Computed values

r2SCAN+U predicts that SrMoO3 (P21/m) has a largest spin moment within a sphere of 1.06 μB and a best other order less best altermagnet of -0.8 meV per magnetic atom.
r²SCAN gives Ti3Fe2Ru (P4/mmm, no. 123) a largest spin moment within a sphere of 1.05 μB.
r²SCAN gives Na3PaHf2Se6 (C2/m) a largest spin moment within a sphere of 1.10 μB.
r²SCAN gives LaScGa (Pnma, no. 62) a largest spin moment within a sphere of 0.10 μB.
r2SCAN+U predicts that LaMoO4 (Cmcm, no. 63) has a largest spin moment within a sphere of 0.45 μB.
r²SCAN gives VRhAs (P-62m) a largest spin moment within a sphere of 2.00 μB.
r²SCAN gives Mo3MnB4 (Pm, no. 6) a largest spin moment within a sphere of 2.91 μB.
r²SCAN predicts that La5MgRe3O16 (P-1, no. 2) has a largest spin moment within a sphere of 0.84 μB.
r²SCAN gives CrAl3 (I4/mmm, no. 139) a largest spin moment within a sphere of 2.74 μB.
r²SCAN predicts that Ta4Mn2Si5 (Ibam, no. 72) has a largest spin moment within a sphere of 2.64 μB and a best other order less best altermagnet of -375 meV per magnetic atom.
r²SCAN predicts that CoIr3Si2 (Pmc21) has a largest spin moment within a sphere of 1.55 μB and a best other order less best altermagnet of -105 meV per magnetic atom.
r2SCAN+rVV10 gives Sr2ScBi2 (Ibam) a largest spin moment within a sphere of 0.59 μB.
r²SCAN gives EuPd (Cmcm) a largest spin moment within a sphere of 6.79 μB.
r²SCAN gives Pu5Ir3 (I4/mcm, no. 140) a largest spin moment within a sphere of 4.79 μB and a best other order less best altermagnet of -47 meV per magnetic atom.
r2SCAN+rVV10 predicts that C14H14N2NiO5S2 (P-1, no. 2) has a largest spin moment within a sphere of 1.64 μB.
r2SCAN+U gives MgMn2(PO4)2 (P-1, no. 2) a largest spin moment within a sphere of 4.21 μB.
r²SCAN gives Y2Zr (I4/mmm, no. 139) a largest spin moment within a sphere of 0.67 μB.
r²SCAN gives SrMn2Ge2 (I4/mmm, no. 139) a largest spin moment within a sphere of 3.80 μB.
r²SCAN predicts that YbFe4Sb12 (Im-3, no. 204) has a largest spin moment within a sphere of 1.42 μB and a best other order less best altermagnet of -17 meV per magnetic atom.
r²SCAN gives BaMnAgP (P4/nmm) a largest spin moment within a sphere of 3.63 μB.
r2SCAN+rVV10 gives Cs2MnSiSe4 (Fddd) a largest spin moment within a sphere of 4.21 μB.
r2SCAN+U predicts that LiAgMnCl4 (Imma) has a largest spin moment within a sphere of 4.49 μB and a best other order less best altermagnet of -2.0 meV per magnetic atom.
r2SCAN+rVV10 gives Tl3Ac2UTe6 (C2/m, no. 12) a largest spin moment within a sphere of 2.79 μB.
r2SCAN+U gives CuFeAsO6 (C2/c, no. 15) a largest spin moment within a sphere of 2.55 μB and a best other order less best altermagnet of -5.4 meV per magnetic atom.
r²SCAN gives Na4Y3CrS8 (R-3m, no. 166) a largest spin moment within a sphere of 2.90 μB.
r²SCAN predicts that ScIn (P4/mmm) has a largest spin moment within a sphere of 0.40 μB.
r2SCAN+U predicts that NiMoO4·H2O (C2/c) has a largest spin moment within a sphere of 1.70 μB, a mean spin splitting in the top 1 eV of filled states of 0.071 eV, a mean spin splitting in the bottom 1 eV of empty states of 0.072 eV and a best other order less best altermagnet of 0.4 meV per magnetic atom.
r²SCAN gives Cr4GaC2S (P-6m2, no. 187) a largest spin moment within a sphere of 2.14 μB and a best other order less best altermagnet of -26 meV per magnetic atom.
r²SCAN predicts that MnCoPt6 (P4/mmm) has a largest spin moment within a sphere of 4.13 μB.
r²SCAN predicts that Mn2Rh5SiB2 (P4/mbm, no. 127) has a largest spin moment within a sphere of 4.08 μB and a best other order less best altermagnet of -75 meV per magnetic atom.
r2SCAN+rVV10 predicts that Cs3PaNp2S6 (C2/m, no. 12) has a largest spin moment within a sphere of 3.72 μB.
r²SCAN predicts that K2Ag2PuS4 (C2/m, no. 12) has a largest spin moment within a sphere of 4.17 μB.